| compound | space group | system | theory | remark | result |
|---|---|---|---|---|---|
| amorphous phase of In-Ga-Zn-O with 3:2:1 cation stoichiometry | - | In atom (bonded to 6 O; 2.71 Å from the defect) at an O vacancy holding two H (charge +2; as one H on metal and a hydroxyl; the missing O was bonded to 2 In and 1 Zn; nearest metals In at 1.9 Å, Zn at 2.3 Å, In at 2.6 Å, Ga at 2.9 Å and Ga at 3.3 Å) | LAK on r2SCAN geometries | such values missed their lab check, which had only other elements; a learned potential made the glass | ¹¹⁵In C_Q -297 MHz |
| 180° (100) wall between ferroelectric domains of Pca21 orthorhombic ZrO2 | - | with the tetragonal pattern reversed and the polar layers in register, at -2% biaxial strain across the polar axis | LDA on r2SCAN+rVV10 geometries | not checked against measurements | γDW 145.4 mJ/m²; collective domain-wall motion barrier (one step, O crossing the cation plane) 52.6 mJ/m² |
| reaction Ni(CH3CH(CH3)NC(CH3)NC(CH3)CH3)* → Ni* + CH3CH(CH3)NC(CH3)NC(CH3)CH3* on Ni-terminated δ-Ni2Si(100) (axes b < a < c) | - | - | optB88-vdW//rev-vdW-DF2 | the same calculation in rev-vdW-DF2 missed its lab check | forward barrier Ea,fwd, referenced to the adsorbed reactant 0.23 eV |
| gas-phase reaction Al(N(CH3)2)2(CH3) → AlH(N(CH3)2)(CH3) + CH3NCH2 | - | - | r2SCAN-D4//PBE0-D3(BJ) | the same calculation in ωB97M-V missed its lab check | ΔrH(298 K) 171.2 kJ/mol |
| the gas-phase dissociative electron attachment e⁻ + AgCl(N2) → Ag(N2)⁻ + Cl | - | - | PBE0-D3(BJ)//ωB97X-D3(BJ) | not checked against measurements | thermochemical threshold Eth(0 K) 2.49 eV |
| amorphous phase of In-Ga-Zn-O with 10:1:1 cation stoichiometry | - | O atom (bonded to 3 In; 3.94 Å from the defect) at interstitial H (charge +1; as a hydroxyl; nearest metals Zn at 2.2 Å, In at 2.5 Å, In at 2.6 Å, In at 2.7 Å and In at 2.9 Å) | r²SCAN | such values missed their lab check; a learned potential made the glass | ¹⁷O quadrupole coupling C_Q (eQV_zz/h) -2.95 MHz; asymmetry parameter η of the electric field gradient tensor 0.46 |
| SrTiO3 crystallized in a perovskite lattice | - | (110) film coherently strained to SrMoO3, space group P1, pseudocubic axes a ≤ b, single domain, 0 K, constant strain | PBEsol | the same calculation in r2SCAN+rVV10 missed its lab check; the cell is polar, so this may be a frozen ferroelectric's response; omits the quantum motion that keeps real SrTiO3 non-polar | directionally averaged static relative permittivity εr 119; static out-of-plane permittivity 121; a-axis static dielectric constant 128; static κ along the b axis 117; static dielectric constant along c 112 |
| α-cristobalite SiO2(101) surface with 4.9 single silanol groups per nm² | - | C atom (in C11H13Hf; bonded to 3 H and Hf) of the adsorbed product of the step O-H* + HfCp2Me2 → O-Hf(C5H5)2Me* + CH4, at a coverage of 0.61/nm² | r2SCAN on r2SCAN+rVV10 geometries | the product may have lower forms | Q_Bader of C (ground state) -0.45 e; Bader charge of C with the core hole (hole charge included) -1.25 e; gain in QTAIM electron population of the adsorbate due to the core hole (exaggerates the charge transfer) 0.09 |
| low-density amorphous InGaZnO4 (5.53 g/cm³) | - | Ga atom (bonded to 4 O; 2.61 Å from the defect) at an O vacancy (charge +2; the missing O was bonded to 1 In, 1 Ga and 1 Zn; nearest metals Ga at 2.0 Å, Zn at 2.1 Å, In at 2.3 Å, Ga at 2.6 Å and Ga at 3.3 Å) | r²SCAN | such values missed their lab check; a learned potential made the glass; includes a lasting rearrangement of the glass | NQCC C_Q for Ga-71 15.5 MHz; asymmetry parameter η of the electric field gradient tensor 0.84 |
| titanium–iodine neutral-atom pair in isolation | - | vs. Ecm, classical scattering on the repulsive part of V(r), lowest state found | scalar-relativistic MP2 | not checked against measurements; less sure, as one determinant describes the pair poorly | σm at 100 eV 4.84 Å²; σm at 300 eV 2.93 Å²; σm at 1000 eV 1.49 Å²; σm at 3000 eV 0.758 Å² |
| extra potassium atom in porous organosilicate glass (SiCOH) with a 2:3 methyl-to-Si ratio | - | q = 0, average of the lowest-energy sites of the cells | r2SCAN+rVV10 on r2SCAN geometries | not checked against measurements; the glass is a bond-switching model; charge or spin leaves the guest in some cells | heat of solution relative to bulk K 0.27 eV; E_sol (ref. free K atom) -0.65 eV |
| Al adatom on Ni(111) | - | - | r2SCAN+rVV10//rev-vdW-DF2 | the same calculation in rev-vdW-DF2 missed its lab check | formation energy against Al(s) -0.38 eV |
| gas-phase dissociative electron attachment e⁻ + Zr(MeCp)Me(OMe) → Zr(MeCp)Me⁻ + OCH3 | - | - | PBE0-D3(BJ)//ωB97X-D3(BJ) | not checked against measurements; a ground state's spin is unsure | thermochemical threshold Eth(0 K) 4.41 eV |
| AlH2(N(CH3)2) on Al3Ti(110), Al termination | - | - | optB88-vdW//rev-vdW-DF2 | the same calculation in rev-vdW-DF2 missed its lab check; some starts fell apart, so it may be short-lived | Ead (negative = bound) -2.23 eV; formation energy (reference phases: Al(s), CH4(g), NH3(g), H2(g)) -0.07 eV |
| substitutional O at a top-layer Si site of Co/Si-terminated CoSi2(110) | - | O displaced from the lattice site after relaxation | rev-vdW-DF2 | metastable, as the impurity lies lower away from the site | signed vertical distance of O above the clean slab's top atoms 0.21 Å; off-site displacement of O 1.02 Å; distance between O and the closest Si atom 1.64 Å; distance between O and the closest Co atom 2.08 Å; AIM atomic charge q_O -1.30 e; greatest distance moved by a host atom 0.17 Å |
| indium zinc oxide (amorphous, 1 In per 1 Zn) | - | O atom (bonded to 3 In and 1 Zn; 3.03 Å from the defect) at an O vacancy holding one H (charge -1; as H on metal; the missing O was bonded to 3 In and 1 Zn; nearest metals In at 1.7 Å, In at 2.3 Å, In at 2.5 Å, In at 2.5 Å and Zn at 3.5 Å) | HSE06 on r2SCAN geometries | such values missed their lab check; a learned potential made the glass; it may ionize in a larger cell; metals trap two of the electrons, and in HSE06 such forms are almost never as stable as charge +1 | ¹⁷O quadrupole coupling C_Q (eQV_zz/h) 4.33 MHz |
| OH/H-terminated Si(100)-(2×1), one of each per dimer, with all OH groups on the same side of the dimer row | - | reaction O-H* + Hf(NEtMe)4 → O-Hf(NEtMe)3* + HNEtMe (first ligand exchange), surface supercell of 1.18 nm² | rev-vdW-DF2//r2SCAN+rVV10 | not checked against measurements; crowded by its periodic images | adsorption energy before reaction (negative if bound) -1.19 eV |
| SiH2Br(ads) → SiHBr(ads) + H(ads) on the Mo(321) surface | - | - | harmonic transition-state theory on r2SCAN+rVV10//rev-vdW-DF2 | the same calculation in rev-vdW-DF2 missed its lab check on barriers; the saddle has no imaginary mode on a rigid slab | 200 °C forward rate constant, log10(k/s⁻¹) 12.4; 300 °C forward rate constant, log10(k/s⁻¹) 12.4; 400 °C forward rate constant, log10(k/s⁻¹) 12.4; log10 of the site-normalized backward rate constant in s⁻¹ at unit coverages, 300 °C 4.7 |
| bare Mo(110) versus AlN(0001), with NH2 on three in four of the top Al atoms and NH3 on the rest | - | initial uptake of MoCl5 after the inhibitor aniline (100 Pa; a full layer wherever it stays), precursor partial pressure 10 Pa | transition-state theory on r2SCAN+rVV10 (no better than guessing on published processes) | this method missed its lab check on sticking probabilities; first steps on ideal surfaces, not a film's selectivity; the limits are for a further step that takes 1 s or no time; this approach missed its lab check on selectivity; uptake on AlN may be too low | lower bound on log10 of the ratio of uptake rates, Mo(110) to AlN, at 400 °C 1.8; lower bound on log10 of the ratio of uptake rates, Mo(110) to AlN, at 550 °C 1.5; upper limit of the common logarithm of the uptake rate on Mo(110) divided by that on AlN, 400 °C 3.6; upper limit of the common logarithm of the uptake rate on Mo(110) divided by that on AlN, 550 °C 3.8 |
| gaseous Mg(OMe) | - | name: methoxomagnesium | ωB97M-V//ωB97X-D3(BJ) | - | energy of the optimised cation relative to the vertically ionised molecule -0.09 eV; energy of the optimised anion relative to the vertically formed anion -0.07 eV |
| Si2N2O | Cmc21 | Zn on Si's site, charge 0, spin 1, about C1 symmetry, nucleus: Zn with 1 O at 1.82 Å and 3 N at 1.92 to 1.99 Å, part of the defect, 1.95 Å from the atom with the most spin | r2SCAN on HSE06 geometries | the isotropic part lacks core polarization | isotropic hyperfine coupling constant of ⁶⁷Zn -21.3 MHz; b(⁶⁷Zn) (hyperfine convention A∥ = a + 2b) 2.21 MHz |
| clean Si(001)-2×1, with one Ge atom just under the site | - | reaction BH3(g) → BH2* + H* (dissociative adsorption) at the two atoms of one dimer (bare Si and bare Si), 2.36 nm² cell | r2SCAN+rVV10 | not checked against measurements | adsorption energy before reaction (negative if bound) -2.19 eV; energy of reaction, from isolated reactants to product -2.16 eV |
| aqueous conversion of [PbCl3]⁻ (trigonal pyramidal, singlet) to [PbCl3(H2O)]⁻ (seesaw, singlet) | - | water in the balanced reaction taken as liquid | PBE0-D3(BJ)/SMD//B3LYP-D4 with no outer waters | not checked against measurements | standard free energy change ΔG° at 25 °C 27.2 kJ/mol |
| reactant complex of the gas-phase reaction Hf(CH3O)(MeCp)2(CH3) + SiH3NHSiH3 → Hf(N(SiH3)2)(CH3O)(MeCp)(CH3) + MeCpH | - | singlet; second reactant: a molecular model of an imide bridge; surface modeled: silicon nitride; MeCpH: 1-methylcyclopentadiene | r2SCAN-D4//ωB97X-D3(BJ) | not checked against measurements | enthalpy minus the summed enthalpies of the isolated reactants, all at 298 K -29.5 kJ/mol |